DFT results

Pca2_1 ZrO2 (100) slab in vacuum (6 cation layers), polar c direction, nothing adsorbed, each 51 Å² 1×2 cell with 1 O vacancy and 1 Ba in place of Zr, Ba in the second cation plane from the top
functional: one-shot HSE06 on r2SCAN+rVV10 orbitals and geometries
remark: the same calculation in r2SCAN+rVV10 missed its lab check; includes a lasting rearrangement of the host
segregation energy of Ba from the film's middle, negative if favorable: -0.873 eV per Ba